Computed values

crystal & system & theory & remark & result \\
\hline
amorphous In-Ga oxide (In:Ga = 3:1) & O atom (bonded to 3 In and 1 Ga; 3.50 Å from the defect) at an O vacancy (charge +2; the missing O was bonded to 3 In; nearest metals In at 2.3 Å, In at 2.4 Å, In at 2.5 Å, In at 2.8 Å and Ga at 3.7 Å) & LAK on r2SCAN geometries & such values missed their lab check; a learned potential made the glass & electric quadrupole coupling constant C_Q of the O-17 nucleus 0.74 MHz \\
reaction Ti(CH3CH(CH3)O)4(g) + 3 AlH3(N(CH3)3)(g) → Al3Ti(s) + 3 N(CH3)3(g) + 4 CH3C(CH3)O(g) + 13/2 H2(g) & - & optB88-vdW//rev-vdW-DF2 & this method missed its lab check, putting depositions too far uphill & reaction energy (electronic) 6.51 eV; Gibbs free energy of reaction at 200 °C and 1 bar partial pressure of each gas -0.59 eV; Gibbs free energy of reaction at 300 °C and 1 bar partial pressure of each gas -1.88 eV; Gibbs free energy of reaction at 400 °C and 1 bar partial pressure of each gas -3.18 eV \\
methylated amorphous SiO2 (a model of SiOCH), with 2.8 Si-CH3 and 1.4 OH per nm² & reaction OH* + BuPO3H2 → O2P(OH)Bu* + H2O (BuPO3H2 = butylphosphonic acid), 1.45 nm² cell & optB88-vdW//r2SCAN+rVV10 & not checked against measurements; one patch of a glass that a learned potential made; the slab may have a lower form & final-state energy with products adsorbed, relative to reactants at infinite separation -0.97 eV; ΔE, separated reactants → separated products -0.45 eV; ΔE$_r$ for non-interacting reactants going to non-interacting products, with the surface annealed -0.55 eV; gaseous product desorption energy 0.53 eV \\
the reaction CH3CH(CH)NC(CH3)O* + O* → CH3CH(C)NC(CH3)O* + OH* on Co(0001) & - & rev-vdW-DF2 & - & d$_{TS}$(C-H), breaking bond 2.35 Å; r(H···O) of the newly forming bond in the transition structure 1.40 Å; modulus of the imaginary harmonic frequency of the transition structure on a rigid slab 1103 cm⁻¹; net adsorbate charge at the transition state from Bader analysis -1.72 e; ZPE correction to E$_a$,fwd -0.12 eV \\